{"formula": "bare TiN(100)", "case": "surface Ti atom (bonded to 5 N, and to O of the adsorbate; level with the adsorbate-free surface's top heavy atom; one of 2 alike) beside reacted EtCOOH (split into C3H5O2 (on Ti) and H (on Ti)), coverage 0.86 per nm²", "xc": "r2SCAN ΔSCF on r2SCAN+rVV10 geometries", "remark": "its lab check passed, but had no case like this; its calibration, in a metal, may not carry over; other products may be lower", "Ti 2p3/2 binding energy (referenced to the Fermi level, calibrated to one measured line) [eV]": 455.13}
{"formula": "bare C54-TiSi2(001)", "case": "surface Ti atom (bonded to 8 Si, and to F of the adsorbate; level with the adsorbate-free surface's top heavy atom) beside intact adsorbed CHF3, coverage 0.64 per nm²", "xc": "PBEsol ΔSCF on r2SCAN+rVV10 geometries", "remark": "its lab check passed, but had no case like this; the thin slab distorts; the surface is metastable, as it has a lower form; its calibration, in a metal, may not carry over", "Ti 2p3/2 binding energy (referenced to the Fermi level, calibrated to one measured line) [eV]": 453.88}
{"formula": "TiN(111)/Hf0.5Zr0.5O2 (orthorhombic)/TiN(111) + 5.6 O/nm²", "case": "Ti atom (bonded to 1 O at 2.00 Å and 6 N at 2.12 to 2.23 Å; bonded to the added O; 2.5 Å into the electrode from the electrode's outer plane that the polarization points away from) at interstitial O (2.6 Å into the electrode from the electrode's outer plane that the polarization points towards) in a stack", "xc": "PBEsol ΔSCF on r2SCAN geometries", "remark": "atoms' shifts narrowly missed their lab check; one small model of the interface; the oxide has a head-to-head domain wall", "Ti 2p3/2 binding energy relative to the Fermi level, calibrated to one measured line [eV]": 456.00, "Ti 2p core-electron binding energy (CEBE) minus its mean inside the electrode without the defect [eV]": 0.41, "initial-state term of the Ti 2p XPS chemical shift, measured from the mean peak position within the electrode of the model without the defect [eV]": 0.43, "final-state contribution to the Ti 2p core-level shift relative to the mean line inside the electrode without the defect [eV]": -0.02}
{"formula": "surface-hydroxylated anatase TiO2(001) (4.7 OH_t/nm²)", "case": "surface Ti atom (bonded to 5 O, and to N of the adsorbate; 1.5 Å below the adsorbate-free surface's top heavy atom) beside the adsorbed product of the step O-H* + O-Ti(NMe2)3* → (O)2Ti(NMe2)2* + HNMe2 (earlier: Ti(NMe2)4 binds at O-H and loses NMe2 as HNMe2), surface concentration Γ = 0.78 nm⁻²", "xc": "HSE06 ΔSCF on r2SCAN+rVV10 geometries", "remark": "its lab check passed, but had no case like this; the real surface's full reconstruction is left out; its calibration, in a metal, may not carry over; the product may have lower forms; less sure, as electrons probably drifted into a level that the hole pulls down; less sure for a transition metal in a compound", "binding energy E_b of the titanium 2p3/2 level with respect to the vacuum level of the surface without adsorbates (calibrated to one measured line) [eV]": 463.34}
{"formula": "bare amorphous Al2O3", "case": "Ti atom (in Cl3Ti; bonded to 3 Cl, and to 2 O of the surface) of reacted TiCl4 (split into Cl3Ti (on Al and O) and Cl (on Al)), coverage 0.90 per nm²", "xc": "r2SCAN ΔSCF on r2SCAN+rVV10 geometries", "remark": "its lab check passed, but had no case like this; one small patch, and a learned potential made the glass; its calibration, in a metal, may not carry over; other products may be lower; less sure, as electrons probably drifted into a level that the hole pulls down; less sure for a transition metal in a compound", "binding energy E_b of the titanium 2p3/2 level with respect to the vacuum level of the surface without adsorbates (calibrated to one measured line) [eV]": 464.20}
{"formula": "TiN(001)/monoclinic HfO2(010)/TiN(001) capacitor with excess oxygen (3.7 atoms/nm²)", "case": "Ti atom (bonded to 4 N at 1.94 to 2.15 Å and 1 O at 1.95 Å; 2.2 Å from the defect's centre; in the electrode's outer plane) at an N vacancy (in the electrode's outer plane) in a stack", "xc": "r2SCAN ΔSCF", "remark": "atoms' shifts narrowly missed their lab check; one small model of the interface", "Ti 2p3/2 binding energy relative to the Fermi level, calibrated to one measured line [eV]": 455.42, "Ti 2p core-electron binding energy (CEBE) minus its mean inside the electrode without the defect [eV]": 0.45}
{"formula": "TiN(001)/monoclinic ZrO2(010)/TiN(001) capacitor with excess oxygen (5.5 atoms/nm²)", "case": "Ti atom (bonded to 3 O at 1.78 to 2.32 Å and 2 N at 1.94 to 2.05 Å; 1.7 Å from the defect's centre; 0.8 Å outside the electrode's outer plane) at a Ti vacancy (in the electrode's outer plane) in a stack", "xc": "LAK ΔSCF on r2SCAN geometries", "remark": "atoms' shifts narrowly missed their lab check; one small model of the interface; includes a wider rearrangement of the stack; atoms move off their sites", "Ti 2p3/2 binding energy relative to the Fermi level, calibrated to one measured line [eV]": 456.32, "Ti 2p core-electron binding energy (CEBE) minus its mean inside the electrode without the defect [eV]": 1.40}
{"formula": "clean Si-Co-Si trilayer-terminated CoSi2(111)", "case": "Ti atom (in Cl3Ti; bonded to 3 Cl, and to 4 Si and 3 Co of the surface) of reacted TiCl4 (split into Cl3Ti (on Co and Si) and Cl (on Co and Si)), surface concentration Γ = 0.91 nm⁻²", "xc": "RPBE ΔSCF on r2SCAN+rVV10 geometries", "remark": "its lab check passed, but had no case like this; its calibration, in a metal, may not carry over; other products may be lower; less sure for a transition metal in a compound", "Ti 2p3/2 binding energy (referenced to the Fermi level, calibrated to one measured line) [eV]": 454.75}